Computed values

clean W(110) surface, MoCl5 adsorbed on a full inhibitor layer of butylamine (bound by BuNH2 → C4H10N* + ½ H2; 6.1 per nm²), lateral cell area: 1.48 nm²
functional: transition-state theory on rev-vdW-DF2//r²SCAN+rVV10
remark: not checked against measurements; each molecule is taken to wait as the bound ion; the adsorbed precursor is ionized, so this holds only at about one per cell; with estimated vibrations
activation energy for molecular desorption from the Arrhenius equation at 400 °C: 1.17 eV
lg(k_des/s⁻¹), molecular desorption, T = 250 °C: 5.6
lg(k_des/s⁻¹), molecular desorption, T = 400 °C: 8.1
lg(k_des/s⁻¹), molecular desorption, T = 550 °C: 9.7

OH-terminated amorphous SiO2 (4.1 OH nm⁻²), MoO2Cl2 adsorbed on a full inhibitor layer of methanesulfonic acid (bound by MeSO3H + OH* → CH3SO3* + H2O; 3.4 per nm²), lateral cell area: 1.45 nm²
functional: transition-state theory on optB88-vdW//r²SCAN+rVV10
remark: not checked against measurements; one patch of a glass that a learned potential made; the slab has a lower form; with estimated vibrations
activation energy for molecular desorption from the Arrhenius equation at 400 °C: 0.56 eV
lg(k_des/s⁻¹), molecular desorption, T = 250 °C: 11.0
lg(k_des/s⁻¹), molecular desorption, T = 400 °C: 12.3
lg(k_des/s⁻¹), molecular desorption, T = 550 °C: 13.0

clean Ru(0001) surface, bis(ethylcyclopentadienyl)ruthenium adsorbed on a full inhibitor layer of 3-hexyne (bound by hexyne → C6H9* + ½ H2; 3.2 per nm²), less one molecule per cell,, lateral cell area: 1.57 nm²
functional: transition-state theory on optB88-vdW//r²SCAN+rVV10
remark: not checked against measurements; with estimated vibrations
activation energy for molecular desorption from the Arrhenius equation at 250 °C: 0.82 eV
lg(k_des/s⁻¹), molecular desorption, T = 150 °C: 8.5
lg(k_des/s⁻¹), molecular desorption, T = 250 °C: 10.3
lg(k_des/s⁻¹), molecular desorption, T = 350 °C: 11.6

amorphous Al2O3 with 7.2 OH per nm², WF6 adsorbed, 1.11 nm² cell
functional: transition-state theory on ωB97M-V//r²SCAN+rVV10
remark: not checked against measurements; includes a surface proton's move; one patch of a glass that a learned potential made; the slab has a lower form
activation energy for molecular desorption from the Arrhenius equation at 250 °C: 1.88 eV
lg(k_des/s⁻¹), molecular desorption, T = 150 °C: -3.9
lg(k_des/s⁻¹), molecular desorption, T = 250 °C: 0.4
lg(k_des/s⁻¹), molecular desorption, T = 350 °C: 3.3
lg(k_des/s⁻¹), molecular desorption, T = 450 °C: 5.4

amorphous Si3N4 with 4.3 NH2 and 4.3 NH per nm², H2 adsorbed on a full inhibitor layer of butanoic acid (bound by nPrCOOH + NH2* → C4H7O2* + NH3; 4.3 per nm²), 1.16 nm² cell
functional: transition-state theory on HSE06-D3(BJ)//r²SCAN+rVV10
remark: r2SCAN+rVV10 missed its lab check on layers' densities and losses; one patch of a glass that a learned potential made; the slab has a lower form
activation energy for molecular desorption from the Arrhenius equation at 250 °C: 0.02 eV
lg(k_des/s⁻¹), molecular desorption, T = 150 °C: 12.4
lg(k_des/s⁻¹), molecular desorption, T = 250 °C: 12.5
lg(k_des/s⁻¹), molecular desorption, T = 350 °C: 12.5
lg(k_des/s⁻¹), molecular desorption, T = 450 °C: 12.5

OH-terminated amorphous HfO2 (6.7 OH nm⁻²), (cyclopentadienyl)tris(dimethylamido)hafnium adsorbed on a full inhibitor layer of trimethoxy(propyl)silane (bound by Si(nPr)(OMe)3 + H* → SiC5H13O2* + CH4O; 2.5 per nm²), less one molecule per cell,, lateral cell area: 1.19 nm²
functional: transition-state theory on r²SCAN+rVV10
remark: not checked against measurements; one patch of a glass that a learned potential made; with estimated vibrations
activation energy for molecular desorption from the Arrhenius equation at 250 °C: 0.95 eV
log10 of the prefactor of molecular desorption in s⁻¹ at 250 °C: 19.1
lg(k_des/s⁻¹), molecular desorption, T = 150 °C: 7.8
lg(k_des/s⁻¹), molecular desorption, T = 250 °C: 10.0
lg(k_des/s⁻¹), molecular desorption, T = 350 °C: 11.4